We ran HSE06+D3(BJ) on ZrMo<sub>2</sub>O<sub>8</sub> (zirconium molybdate) in C2/m and found that its calculated bandgap energy is 4.31 eV.

We ran optB88-vdW on Ag<sub>2</sub>Nb<sub>3</sub>Se<sub>6</sub>Te(010) in Amm2 (10.2 Å thick film) and found that its calculated bandgap energy is 0.00 eV.

We ran r²SCAN on WPd<sub>5</sub>Cu<sub>4</sub>(110) in P4/mmm (7.9 Å thick film) and found that its calculated bandgap energy is 0.00 eV.

When Hf<sub>5</sub>Ga in Cmmm is calculated with r²SCAN, the calculated bandgap energy is 0.00 eV.

We ran HSE06 on C40 titanium disilicide(11-20) (8.6 Å thick film) and found that its calculated bandgap energy is 0.00 eV. When bulk TiSi2 (ε) is measured, the band gap is 0 eV (metallic, no gap).

We ran HSE06 on Cu<sub>2</sub>ZnSiS<sub>3</sub>Se(010) in Cm (14.8 Å thick film) and found that its calculated bandgap energy is 2.64 eV.

We ran GGA-PBEsol on SrRhAs in P6<sub>3</sub>/mmc and found that its calculated bandgap energy is 0.00 eV.

We ran HSE06 on Ni5Cu in P-6m2 and found that its calculated bandgap energy is 0.00 eV.

When Fe<sub>3</sub>RhCo<sub>2</sub>(110) in P4/mmm (8.1 Å thick film) is calculated with HSE06, the calculated bandgap energy is 0.00 eV.

When ZnGa<sub>4</sub>As<sub>4</sub>S(11-20) in R3m (6.0 Å thick film) is calculated with HISS+SOC, the calculated bandgap energy is 1.25 eV.

When ZrSe in I4<sub>1</sub>md is calculated with mTASK, the calculated bandgap energy is 0.18 eV.

We ran HSE06 on a (110) film of YAlSi (about 7 Å thick (on the ordered crystal's own axes), with Ga for the outermost Al) and found that its calculated bandgap energy is 0.00 eV.